r²SCAN run on VW3O8 (space group Immm), -2.4% uniaxial strain along [001] finished: longest distance from W to its first shell of neighbours = 2.074 Å, mean transverse strain = 0.566 %
r2SCAN+D3(BJ) run on TaW3Se8 (space group Pmm2), +1.6% isotropic strain within the (010) plane finished: longest distance from W to its first shell of neighbours = 2.551 Å, strain normal to the (010) plane = -0.631 %
r²SCAN run on WTi3O8 (space group Immm), -2.4% isotropic strain within the (001) plane finished: longest distance from W to its first shell of neighbours = 1.974 Å, strain normal to the (001) plane = 1.153 %
GGA-PBEsol run on WPt2Co (space group Cmcm) finished: longest distance from W to its first shell of neighbours = 2.805 Å
r²SCAN run on beta-WB (space group Cmcm), -1.2% biaxial strain in the (001) plane finished: longest distance from W to its first shell of neighbours = 2.447 Å, strain normal to the (001) plane = 1.012 %
r2SCAN+rVV10 run on WTe3 (space group Cmcm) finished: longest distance from W to its first shell of neighbours = 2.868 Å
r²SCAN run on TaNbW2 (space group Pmmm), +3% biaxial strain in the (001) plane finished: longest distance from W to its first shell of neighbours = 2.873 Å, strain normal to the (001) plane = -3.363 %
r²SCAN run on MoW6 (space group C2/m), external pressure of 3 GPa finished: longest distance from W to its first shell of neighbours = 2.742 Å, change in volume = -0.933 %
r²SCAN run on WCu5 (space group Amm2) finished: longest distance from W to its first shell of neighbours = 2.694 Å
r²SCAN run on W4BC (space group P2/c), -0.75% isotropic strain within the (100) plane finished: longest distance from W to its first shell of neighbours = 2.157 Å, strain normal to the (100) plane = 0.685 %
r²SCAN run on WInO4 (space group Cmmm), under uniaxial strain of +1% in the [010] direction finished: longest distance from W to its first shell of neighbours = 2.039 Å, mean transverse strain = -0.214 %
r²SCAN run on WMoRuCu (space group Pmm2), at 10 GPa finished: longest distance from W to its first shell of neighbours = 2.727 Å, change in volume = -3.351 %
r2SCAN+D3(BJ) run on W2VS3Se3 (space group Cm), -1.5% isotropic strain within the (100) plane finished: longest distance from W to its first shell of neighbours = 2.539 Å, strain normal to the (100) plane = 0.893 %
r²SCAN run on Mo2WPt6Cu3 (space group Cmmm), -1% isotropic strain within the (001) plane finished: longest distance from W to its first shell of neighbours = 2.745 Å, strain normal to the (001) plane = 1.161 %
r²SCAN run on Sr2W3O8 (space group C2/m), -2.4% isotropic strain within the (010) plane finished: longest distance from W to its first shell of neighbours = 2.133 Å, strain normal to the (010) plane = 1.901 %
r²SCAN run on Zr2TiWSi4 (space group Pm), +1.5% isotropic strain within the (001) plane finished: longest distance from W to its first shell of neighbours = 2.840 Å, strain normal to the (001) plane = -1.372 %